Crystal & Symmetry & System & Theory & Mean distance to the nearest neighbour [Å] & Distance between the film's outermost nuclei [Å] & Shortest distance between two atoms [Å] \\
\hline
PdNi$_{3}$Si$_{4}$ & P2$_{1}$/m & (010) face, 8.5 Å thick film & GGA-PBE & 2.276 & 6.835 & 2.210 \\
Cu3Au-type ZnPt$_{3}$ & - & (111) face, 6.8 Å thick film & GGA-PBE & 2.746 & 4.646 & 2.734 \\